Calculated properties

Sc3TaNb2C6(010) surface [C2/m], 4.8 Å thick; r2SCAN meta-GGA; specific surface energy: 3.4 J m-2